Within r²SCAN, orthorhombic CaCuSn [#44] (r2SCAN-relaxed structure, a < c < b) is found to have a ballistic conductance per area (across the (111) plane) of 0.347 ×10¹⁵ S/m². orthorhombic Lu7Pd2Te2 [#44] (r2SCAN-relaxed structure, a < c < b) was studied in LAK, where its ballistic conductance per area (across the (111) plane) equals 0.415 ×10¹⁵ S/m². orthorhombic B4Co2Mo [#71] was studied in GGA-PBEsol (remark: not checked against measurements), where its ballistic conductance per area (across the (111) plane) equals 0.572 ×10¹⁵ S/m² and its ballistic conductance per area (mean over all planes) equals 0.516 ×10¹⁵ S/m². Within RPBE, orthorhombic CoGe2Y [#63] (remark: not checked against measurements) is found to have a ballistic conductance per area (across the (001) plane) of 0.692 ×10¹⁵ S/m², a ballistic conductance per area (across the (100) plane) of 0.590 ×10¹⁵ S/m², a ballistic conductance per area (across the (010) plane) of 0.309 ×10¹⁵ S/m², a ballistic conductance per area (across the (110) plane) of 0.579 ×10¹⁵ S/m², a ballistic conductance per area (across the (101) plane) of 0.656 ×10¹⁵ S/m² and a ballistic conductance per area (across the (011) plane) of 0.677 ×10¹⁵ S/m². Within LAK, LiRh3 [Imm2] (remark: not checked against measurements) is found to have a ballistic conductance per area (across the (001) plane) of 1.06 ×10¹⁵ S/m², a ballistic conductance per area (across the (100) plane) of 1.40 ×10¹⁵ S/m², a ballistic conductance per area (across the (010) plane) of 0.766 ×10¹⁵ S/m², a ballistic conductance per area (across the (110) plane) of 1.38 ×10¹⁵ S/m², a ballistic conductance per area (across the (101) plane) of 1.33 ×10¹⁵ S/m² and a ballistic conductance per area (across the (011) plane) of 1.04 ×10¹⁵ S/m². Within r2SCAN+SOC, monoclinic cobalt monogermanide [#12] (remark: not checked against measurements) is found to have a ballistic conductance per area (across the (001) plane) of 0.430 ×10¹⁵ S/m², a ballistic conductance per area (across the (100) plane) of 0.331 ×10¹⁵ S/m², a ballistic conductance per area (across the (010) plane) of 0.943 ×10¹⁵ S/m², a ballistic conductance per area (across the (110) plane) of 0.903 ×10¹⁵ S/m², a ballistic conductance per area (across the (101) plane) of 0.416 ×10¹⁵ S/m² and a ballistic conductance per area (across the (011) plane) of 0.832 ×10¹⁵ S/m².